Calculated properties

ωB97M-V//r²SCAN+rVV10 predicts that the ligand transfer F* + Al(C2H5)3 → C2H5* + AlF(C2H5)2, which hands C2H5 to a top La atom (originally bonded to 9 F) on LaF3(0001) (1.33 nm² cell) (remark: not checked against measurements) has a binding energy of the reactant on the surface before reaction (negative if bound) of -1.70 eV, a ΔE_r from isolated reactants to desorbed products of 0.84 eV, an energy of the adsorbed product state with respect to the separated reactants of -0.41 eV and a desorption energy of the product molecule of 1.25 eV. r²SCAN+rVV10 predicts that the band of the Si-O stretch of OH bonded to Si (the higher in wavenumber of 2 such; one mode per cell) at the reacting site before the step O-H* + HfCl4 → O-HfCl3* + HCl on 4H-SiC(0001) surface with each topmost Si atom terminated by one OH group (1.0 nm² cell) (remark: an idealized termination) has a band position (harmonic approximation) of 940 1/cm and a harmonic wavenumber ν̃ of the deuterated analogue (D instead of H) of 937 1/cm. HSE06 predicts that B-site Si complexed with B-site Si in cubic BAs (F-43m) (in its lowest form at each charge) (remark: the pair may not be bound; not checked against measurements) has a lowest eigenvalue of the elastic dipole tensor in charge state +1, with the Fermi level at the VBM (positive for lattice expansion) of 20.2 eV, an intermediate principal value of the elastic dipole tensor (positive = expansive) for charge state +1, Fermi level at the VBM of 26.2 eV and a highest principal component of the elastic dipole tensor, P_max (charge state +1, Fermi level at the valence band maximum, positive for expansion of the host) of 26.6 eV. HSE06 gives Zr-site Sr in monoclinic ZrO₂ (net spin 0 μB at charge 0 and 1 μB at charge -1, in a metastable form at charge -1) (remark: one charge is never the lowest (negative U); from an extrapolated curve; such values missed their lab check) a lattice relaxation energy in charge state 0, starting from the relaxed structure of charge state -1 of 2.89 eV. transition-state theory on r²SCAN+rVV10 predicts that a single iron atom on the (110) face of tantalum (remark: this method missed its lab check on barriers; functionals disagree on its spin) has a jump rate per path along the easiest diffusion direction at 25 °C of 200000 s⁻¹, a jump rate per path along the easiest diffusion direction at 100 °C of 5.2e+06 s⁻¹, a jump rate per path along the easiest diffusion direction at 250 °C of 2.2e+08 s⁻¹ and a jump rate per path along the easiest diffusion direction at 400 °C of 1.7e+09 s⁻¹. rev-vdW-DF2 with HSE06 band edges predicts that interstitial Pd in α-GeSe (Pnma) (with the pure elements as reservoirs) (remark: a lower state may be missing; not checked against measurements) has a defect formation enthalpy with the Fermi energy at midgap of 0.41 eV and a thermodynamically stable charge state at E_F = E_VBM + E_g/2 of 0.00 e. rev-vdW-DF2 predicts that a single Sc dopant replacing a host atom 2.2 Å under the Ti(0001) surface (remark: magnetic, but relaxed without spin) has a z(Sc) − z(top atoms of clean surface) of -2.14 Å, an off-center displacement of Sc of 0.03 Å, a nearest Sc–Ti separation of 2.82 Å, a partial charge on Sc from Bader analysis of 0.91 e and a maximum host-atom displacement of 0.13 Å. PBEsol + Landauer transport gives Ni at the Σ13(431)[-111] symmetric tilt GB in bcc Mo (substituting for Mo, 3.95 solute atoms per nm²) (remark: the same calculation in r2SCAN missed its lab check on pure metals' clean boundaries; may not be converged) a solute-induced increase in specific grain boundary resistance of 0.047 fΩ m², a resistance-area product of 0.818 fΩ m², a R̄ of 50.1 % and a G/A (Landauer) of 0.6118 ×10¹⁵ S/m².